Computed values

Crystal  Symmetry  Method  Theoretical Eg^dir [eV]
sodium bismuthate  #167  WC  0.507